At the MACE-MPA-0 (machine-learned potential) level, Sr₂LuBiO₆ (space group C2/m) shows a V/N of 15.0 Å³ per atom.